DFT results

compound, space group, system, theory, density of states within about 0.4 eV of the Fermi level [states/eV per atom]
Sr2CaZn3Sn4, P-4m2, "neutral Sr vacancy, 30-atom cell", DFT-PBEsol, 0.360
Pt2Te, #194, -, rVV10, 0.466
LaZnGa3, I4mm, "neutral Ga-on-Zn antisite, 25-atom cell", HISS, 0.206
MoPt3, #123, "neutral Pt antisite on the Mo site (Pt_Mo), 36-site supercell", r2SCAN+SOC, 0.803
Hf6Zr2C3N5, #8, -, DFT-PBEsol, 0.250
Ta2W3S8Se2, Cm, -, DFT (r2SCAN), 0.219
HfTi3Pd2, P4mm, -, DFT-PBEsol, 0.751
Ca9In4N, #2, "neutral Ca vacancy (V_Ca) (11-fold site), 28-site supercell", DFT-PBEsol, 0.640